Simulation summary

HSE06 gives an O vacancy with added H and Cl near the interface of Si4O5N2 on Si(001) (0.3 Å into the amorphous Si4O5N2 from interface 1) (remark: one site in one model; one charge is only metastable; this method missed its lab check) a (+2/+1) charge transition level above the Si VBM of -0.36 eV.

TASK predicts that interstitial H in the SiO₂/Si(111) interface region (0.1 Å from interface 1 in a-SiO₂, bonded to 2 Si for q = +1 and to 1 Si for q = -1) (remark: one site in one model; a metastable level in HSE06; the same calculation in HSE06 missed its lab check) has a (+1/0) charge transition level above the Si VBM of 0.44 eV.